First-principles data

When the (2 1 1) face of cubic InMg3N (Pm-3m, cubic) is calculated with r2SCAN, the γ_surf is 1.1 J m⁻².